DFT results

formula; space group; case; theory; remark; result
zeta-Sn3Cu10; P63/m, hexagonal; Ag-for-Cu substitution (Ag_Cu) (site 1 of 4), substituted fraction x = 1/20; DFT-HSE06; -; DOS within ~0.4 eV of EF 0.176 states/eV per atom
monoclinic BaLiBO3; P21/c, monoclinic; Pb-for-Li substitution (Pb_Li), substituted fraction x = 1/4; PBE0-1/3; -; "calculated widest DOS gap near the Fermi level EF 2.921 eV; calculated HOMO-LUMO gap 2.817 eV; M_tot per cell 1 μB; largest local magnetic moment (spin contribution) 0.142 μB"
tetragonal lanthanum manganese iron silicide (LaMnFeSi2); I-4m2, tetragonal; (100) facet, 5.9 Å thick film; HSEsol; -; net magnetic moment μ 1.30 μ_B/atom
orthorhombic PbCuK2N6O12; Fmmm, orthorhombic; neutral Cu self-interstitial (Cu_i), 44-site supercell, all Δμ = 0 relative to the elemental phases; DFT (LDA); doubtful: it includes the strain energy of another functional's geometry; E_form 0.98 eV
tetragonal Ti2Ag intermetallic; I4/mmm, tetragonal; Zn-for-Ti substitution (Zn_Ti), substituted fraction x = 1/18; DFT-HSE06; -; DOS within ~0.4 eV of EF 0.419 states/eV per atom
orthorhombic lanthanum platinum silicide (LaPtSi2); Cmcm, orthorhombic; -; r2SCAN+SOC; -; formation energy -1.10 eV/atom
cubic LaK2O6At; Fm-3m, cubic; (110) facet, 6.1 Å thick film; DFT-HSE06; -; VBM depth below vacuum 6.56 eV
cubic Rh2NiAl intermetallic; Fm-3m, cubic; -; PET-OMat-S (machine-learned potential); -; lowest zone-center optical phonon frequency (negative if imaginary) 165.8 cm^-1
A15 Mo3Si; Pm-3n; Cu substituting for Si, 1 in 8; HSE12; -; DOS within ~0.4 eV of EF 0.346 states/eV per atom
orthorhombic magnesium vanadium oxide (MgVO3); Cmcm, orthorhombic; Mn-for-Mg substitution (Mn_Mg), substituted fraction x = 1/6; DFT-r2SCAN; -; ΔE_sub 2.06 eV
orthorhombic Ta2Ni3Rh intermetallic; Amm2, orthorhombic; -; vdW-DF2; -; DOS within ~0.4 eV of EF 0.613 states/eV per atom
hexagonal lanthanum lutetium scandium oxide (La2LuScO6); P-6m2, hexagonal; (11-20) facet, 5.6 Å thick film; DFT-r2SCAN; -; VBM depth below vacuum 4.42 eV
tetragonal ZnIn8 intermetallic; I4/mmm, tetragonal; (101) facet, 8.2 Å thick film; DFT (LDA); doubtful: it includes the strain energy of another functional's geometry; γ_surf 0.48 J/m2
Sn2Si6C7Ge; Cm; neutral Sn vacancy (site 2 of 2), 32-atom cell; DFT-PBEsol; -; DOS within ~0.4 eV of EF 0.170 states/eV per atom
monoclinic Ba2GeO2S2; P21/m, monoclinic; (010) facet, 6.1 Å thick film; r2SCAN+D3(BJ); -; VBM depth below vacuum 5.59 eV
Fe2Si; P-62m; Cu substituting for Fe (13-fold site), 1 in 18; DFT-HSE06; -; "DOS within ~0.4 eV of EF 0.310 states/eV per atom; spin polarization near the Fermi level -15.06 %; M_tot per cell 41.01 μB; largest local magnetic moment (spin contribution) 2.896 μB"
Nb6Mo5Mn; Immm; neutral Mn-on-Mo antisite (site 1 of 3), 24-atom cell; r2SCAN+rVV10; -; DOS within ~0.4 eV of EF 0.650 states/eV per atom
tetragonal Hf2TiNi intermetallic; P4/mmm, tetragonal; (110) facet, 6.6 Å thick film; DFT-r2SCAN; -; calculated energy gap 0.00 eV
tetragonal barium beryllium nitride (BaBe2N2); I4/mcm, tetragonal; (101) facet, 7.0 Å thick film; DFT-HSE06; -; calculated energy gap 2.35 eV
cubic MgFe2 intermetallic; Fd-3m, cubic; neutral Mg vacancy (V_Mg), calculated in a cell of 24 atoms; PBEsol+DMFT; -; "largest local d moment surviving at long times in the paramagnet 1.913 μB; maximum equal-time d-shell moment 2.403 μB"
tetragonal MnKF3; I4/mcm, tetragonal; -; MS-PBEl; -; "calculated widest DOS gap near the Fermi level EF 3.324 eV; calculated HOMO-LUMO gap 3.324 eV"
monoclinic iron cobalt telluride (FeCoTe4); P2/m, monoclinic; 2D sheet, number of layers: 2; r2SCAN+rVV10; -; "mean nearest-neighbor separation 2.546 Å; vertical distance between the top and bottom atoms 8.634 Å; average spacing between neighboring layers 5.758 Å"
HfSnS3Se; Imm2; (110) surface, 5.2 Å film; DFT (LDA); -; CBM depth below vacuum 4.92 eV
orthorhombic Sr2ScPt4Zn3 intermetallic; C222, orthorhombic; Cu-for-Zn substitution (Cu_Zn) (5-fold site), substituted fraction x = 1/9; DFT-r2SCAN; -; "a-axis length 6.013 Å; lattice parameter b 6.016 Å; lattice constant c 11.12 Å; average nearest-neighbor distance at the 5-coordinate dopant site 2.548 Å; volumetric strain based on volume per atom -0.295 %"
trigonal Hf3C2N; P-3m1, trigonal; (10-10) facet, 11.2 Å thick film; vdW-DF-cx; doubtful: it includes the strain energy of another functional's geometry; γ_surf 4.42 J/m2
monoclinic Mg2Y3Au3Zn intermetallic; Cm, monoclinic; neutral Au-on-Mg antisite defect (Au_Mg), calculated in a cell of 27 atoms; DFT-r2SCAN; -; "average outward relaxation of the first-neighbor shell around the defect -0.025 Å; greatest distance moved by any host atom 0.205 Å"
rocksalt CrN; -; (001) facet, 4.1 Å thick film; PBEsol+SOC; not the ground state; largest orbital moment magnitude on any atom 0.023 μB
rhombohedral calcium gold aluminum germanide (CaAuAlGe); R3m, rhombohedral; -; r2SCAN-L; -; DOS within ~0.4 eV of EF 0.284 states/eV per atom
CdI2-type SnSe2; -; Ti-for-Sn substitution (Ti_Sn), substituted fraction x = 1/9; rev-vdW-DF2; -; ΔE_sub -1.75 eV
BaMnFeAs2; I-4m2; (100) surface, 5.9 Å film; DFT-r2SCAN; -; γ_surf 0.91 J/m2
tetragonal Mg8LaZn4 intermetallic; I4/mmm, tetragonal; neutral interstitial H atom (H_i), 52-site supercell, all Δμ = 0 relative to the elemental phases; vdW-DF2; doubtful: it includes the strain energy of another functional's geometry; E_form -0.20 eV
monoclinic CoCu2In3 intermetallic; C2/m, monoclinic; -; r2SCAN+rVV10; -; DOS within ~0.4 eV of EF 0.375 states/eV per atom